Calculated properties

| Formula | Space group | System | Theory | Remark | Result | measured |
|---|---|---|---|---|---|---|
| Al2PAs(110) surface | Pmn21, No. 31 | slab thickness = 10.2 Å | DFT-r2SCAN | - | calculated band gap 2.0 eV | - |
| In3PSb2 | P3m1, No. 156 | V_Sb (q = 0) center (site 1 of 2), 24 atoms/cell | DFT-PBE | - | mean outward shift of the defect site's first shell of neighbours -0.215 Å; largest shift of a host atom 0.991 Å | - |
| RhCo2 | Immm | (010) surface, 7.2 Å film | DFT (LDA) | - | density of states within about 0.2 eV of the Fermi level 1.702 states/eV per atom; spin polarisation near the Fermi level -39.30 %; largest spin moment on one atom 1.831 μB | - |
| W3S3TeSe2 | Cm, No. 8 | - | PET-OMAD-S+D3(BJ) (machine-learned potential) | - | bulk modulus 82 GPa | - |
| GeTiO3 | - | freestanding sheet | DFT-PBEsol | - | ionization potential 5.7 eV | - |
| Nb2WCrN2 | P4mm, No. 99 | - | DFT-PBE | - | formation energy -0.8 eV/atom | - |
| wurtzite AlP | P63mc | Sn substituting for Al, 1 in 18 | DFT-PBEsol | - | calculated widest gap near the Fermi level 1.435 eV; calculated gap between filled and empty levels 0.000 eV | undoped AlP (phase not stated): band gap 2.5 eV (rounded value) |
| Ni2CuZn(110) surface | Fm-3m, No. 225 | slab thickness = 4.0 Å | DFT-PBEsol | doubtful | density of states within about 0.2 eV of the Fermi level 0.961 states/eV per atom | - |
| 1T-TiS2 | P-3m1 | Bi substituting for Ti, 1 in 9 | rev-vdW-DF2 | doubtful | density of states within about 0.4 eV of the Fermi level 0.231 states/eV per atom | - |
| Cd2Hg2S3Se | Pmm2, No. 25 | - | PW91 | - | calculated band gap 0.0 eV | - |
| InGaNAs | P3m1 | - | PET-OMAD-S (machine-learned potential) | - | elastic constant C44 20.77 GPa | - |
| Ru3Ga | P63/mmc | - | DFT-PBEsol | - | lattice constant a 5.390 Å; lattice constant c 4.307 Å; density 11.43 g/cm³; mean distance to the nearest neighbour 2.641 Å; shortest distance between two atoms 2.641 Å | - |
| TiV3Al2C2(11-20) surface | P3m1, No. 156 | slab thickness = 4.4 Å | revPBE | - | calculated band gap 0.0 eV | - |
| L10 NiFe | P4/mmm | (110) surface, 5.2 Å film | DFT-PBEsol | - | mean distance to the nearest neighbour 2.444 Å; distance between the film's outermost nuclei 3.469 Å; shortest distance between two atoms 2.431 Å | - |
| HfZrO4(100) surface | I-4m2, No. 119 | slab thickness = 8.0 Å | r2SCAN+SOC | doubtful: it includes the strain energy of another functional's geometry | surface energy 1.1 J/m2 | - |
| Ti2TaNbO8 | Pm, No. 6 | - | SevenNet-l3i5 (machine-learned potential) | - | formation energy -2.8 eV/atom | - |